DFT results

Crystal & Space group & Case & Functional & Result \\
\hline
hexagonal MoCrP2 & P-6m2 & ordering with P-6m2 symmetry, 12% of pairs unlike & HSE06 & density of states within about 0.4 eV of the Fermi energy 0.327 states/eV per atom \\
triclinic WMoZr10 & P-1 & - & optB88-vdW & density of states within about 0.4 eV of the Fermi energy 1.353 states/eV per atom \\
triclinic NiCoPd2Sb8 & P-1 & - & r²SCAN+rVV10 & density of states within about 0.4 eV of the Fermi energy 0.415 states/eV per atom \\
monoclinic Al6Zr3HfSc2 & C2 & - & r2SCAN & density of states within about 0.4 eV of the Fermi energy 0.699 states/eV per atom; E_rel (reference: Imm2 ordering, 33% unlike pairs) -3.764 meV per atom \\
ScInSeTe2 & R-3m & R-3m order with 0% unlike pairs & rev-vdW-DF2 & density of states within about 0.4 eV of the Fermi energy 0.268 states/eV per atom \\
MgZr6Al & Amm2 & - & MS-PBEl & density of states within about 0.4 eV of the Fermi energy 0.900 states/eV per atom \\
orthorhombic TaTiZr4N6 & Amm2 & (100)-plane biaxial strain: +1% & PBEsol & density of states within about 0.4 eV of the Fermi energy 0.325 states/eV per atom; strain energy 3.916 meV per atom; mean biaxial stress (tension positive) 5.801 GPa \\
monoclinic Co3Ru7Nb2 & Pm & - & HSE06 & density of states within about 0.4 eV of the Fermi energy 0.575 states/eV per atom \\
ZrW4Se10 & P-3m1 & - & r²SCAN+rVV10 & density of states within about 0.4 eV of the Fermi energy 0.422 states/eV per atom \\
trigonal Fe6SiC2F6 & P-31m & - & LDA & density of states within about 0.4 eV of the Fermi energy 1.073 states/eV per atom; spin polarisation near the Fermi level -64.03 %; largest on-site spin moment 2.531 Bohr magnetons \\
orthorhombic TaS2 & Fmm2 & initial space group Cmm2 & HSE06+D3(BJ) & density of states within about 0.4 eV of the Fermi energy 0.515 states/eV per atom; total-energy difference E − E_Fmm2 -2.34 meV per atom \\
hexagonal CoFe3Nb2 & P63/mmc & - & GAM & density of states within about 0.4 eV of the Fermi energy 1.190 states/eV per atom; spin polarisation near the Fermi level 2.69 %; largest on-site spin moment 2.613 Bohr magnetons \\